Simulation summary

Calculations on Hf2TiN (Immm) with r2SCAN meta-GGA (remark: metallic, and in good metals electrons carry most of the heat) yield an electronic thermal conductivity LσT at 300 K (Wiedemann–Franz) of 26 W/(m K), a K/G of 1.85, a longitudinal sound velocity v_L of 5.17 km s⁻¹, a S-wave velocity V_S of 2.89 km s⁻¹, a mean sound speed of 3.22 km s⁻¹, a T_Debye of 379 K and a glass limit of κ_lat of 0.95 W/(m K).